Simulation summary

tetragonal ScInAl$_2$N$_4$ (P$\bar{4}$m2, #115) / DFT-HSE06 / atomic volume 12.5 Å³ per atom
trigonal Mg$_2$HgZn$_3$S$_6$ (P3m1, #156) / DFT-r2SCAN / effective mass of electrons 0.22 m0
tetragonal Be$_2$Hg$_2$ZnS$_5$ (I$\bar{4}$m2, #119), ε_[110] = -1.2%, uniaxial / DFT-r2SCAN / average Poisson strain 0.425 %
monoclinic TiSiP$_2$ (Pm, #6) / DFT-PBEsol / atomic volume 14.6 Å³ per atom